DFT results

We ran DFT (LDA) on zincblende ZnO and found that its computed band gap is 0.7 eV. Experimentally, it has a band gap of 3.27 eV (zinc blende).

We ran DFT-PBEsol on CoNi₄Si₁₀ [R3̄m, #166] (-3% uniaxial strain along [0001]) and found that its DOS near EF (about ±0.4 eV) is 0.239 states/eV per atom.